DFT results

HSE06 gives a (110)-oriented IrRhZnSn surface (F-43m) (8.8 Å film) a computed VBM–CBM gap of 0.00 eV.